DFT results

Task: estimate the r2SCAN result for triclinic BeAg2SnTe3S in P1.
Answer: mean electron effective mass 0.27 m_e

Q: What does PBEsol give for Li substituting for Mo in scheelite-type BaMoO4 in I41/a (1 in 8)?
A: The net spin moment of the cell is 5 μB and the largest spin moment on one atom is 1.000 μB.

Q: What does PBEsol+D3(BJ) give for monoclinic SrCF in C2/m?
A: The mean electron effective mass is 0.88 m_e.

Q: What does r2SCAN give for hexagonal Ti5Ge3 in P63/mcm?
A: The density of states within about 0.4 eV of the Fermi level is 0.671 states/eV per atom.

Task: estimate the r2SCAN result for a (010)-oriented surface of monoclinic MgAu3Zn4 in C2/m (9.1 Å thick layer).
Answer: mean distance to the nearest neighbour 2.658 Å, distance between the film's outermost nuclei 7.233 Å and shortest distance between two atoms 2.626 Å

Q: What does PBEsol give for the (10-11) surface of EuCd2Sb2 in P-3m1 (10.7 Å film) (remark: doubtful)?
A: The density of states within about 0.2 eV of the Fermi level is 0.563 states/eV per atom.

Task: estimate the LDA result for a (001)-oriented surface of pyrite-type FeTe2 (9.3 Å thick layer).
Answer: ionization energy 4.8 eV

Task: estimate the sX-LDA result for a (10-10)-oriented surface of trigonal Rb2KRhCl6 in P-3m1 (12.1 Å thick layer).
Answer: ionization energy 6.8 eV